Simulation summary

We ran HSE06 on AgNi$_{3}$SbSn$_{2}$ (space group Cm, monoclinic) and found that its lowest optical phonon frequency at Γ (imaginary shown as negative) is 74.98 cm-1.
When In$_{2}$S$_{3}$Ti (space group P2$_{1}$/m, monoclinic) is calculated with r2SCAN+rVV10, the E$_{f}$ is -1.02 eV atom⁻¹.
When AcFeH$_{6}$Li (space group P3m1, trigonal) is calculated with PBEsol, the CBM effective mass is 0.86 mₑ.
We ran LDA on BaGe$_{2}$Mn$_{2}$ (space group I4/mmm, tetragonal) (+2% biaxial strain in the (001) plane) and found that its E$_{strained}$ − E$_{unstrained}$ is 4.799 meV atom⁻¹ and its avg. in-plane stress (+ = tension) is 1.981 GPa.
We ran PBEsol on In$_{3}$PbRu$_{2}$ (space group Pmna, orthorhombic) and found that its near-Fermi-level density of states (DOS, window half-width ≈ 0.4 eV) is 0.594 states/eV per atom, its shear modulus (VRH average) is 53.50 GPa, its VRH Young's modulus is 137.4 GPa, its highest phonon frequency at q = 0 for the cell used in the calculation is 234.2 cm-1, its E − E(Fmmm ordering) is 0.994 meV atom⁻¹ and its isotropic Poisson ratio (VRH) is 0.285.
When Mn$_{7}$S$_{2}$Te$_{5}$ (space group R3m, rhombohedral) is calculated with r2SCAN, the density ρ is 4.393 g cm⁻³, the avg. NN distance r$_{NN}$ is 2.617 Å, the a is 4.348 Å, the cell length c is 75.25 Å and the avg. NN distance at the Mn site (4 neighbors) is 2.678 Å.
When Au$_{6}$Co$_{2}$Ni (space group Fmmm, orthorhombic) is calculated with PET-OMat-S (machine-learned potential), the compression modulus is 138 GPa.
We ran HSE06 on CaF$_{6}$Mn (space group P312, trigonal) and found that its computed E$_{g}$ is 5.38 eV.
When CdRhTe (space group F$\bar{4}$3m, cubic) is calculated with RPA@PBEsol (remark: doubtful: it includes the strain energy of another functional's geometry), the E$_{f}$ is -0.21 eV atom⁻¹.
We ran HSE06 on Mg2ScMoO6 (space group C2/m) and found that its computed E$_{g}$ is 1.57 eV.
When ordered Sc$_{0.25}$Ga$_{0.25}$Al$_{0.5}$N (space group P1, triclinic) is calculated with SevenNet-l3i5 (machine-learned potential), the E$_{f}$ is -1.22 eV atom⁻¹.
When Ag$_{10}$AuPt (space group Cm, monoclinic) (+1.6% uniaxial strain along [010]) is calculated with r2SCAN, the volume is 17.2 Å^3/atom.
We ran rVV10 on CI3F (space group Pnma) (at 3 GPa) (remark: doubtful) and found that its hole conductivity effective mass (directional harmonic mean) is 0.833 mₑ.
We ran PBEsol on FePd (space group Pm-3m) (remark: not the ground state) and found that its E$_{f}$ is 0.10 eV atom⁻¹.
We ran LDA on CdSnZn2O4 (space group P2/m) (remark: doubtful: the gap is so narrow that the bands may be crossed or inverted) and found that its computed smallest direct gap is 1.153 eV.
We ran PET-OMAD-S+D3(BJ) (machine-learned potential) on AsBiN$_{2}$Sr$_{6}$ (space group Fm$\bar{3}$m, cubic) and found that its compression modulus is 54 GPa.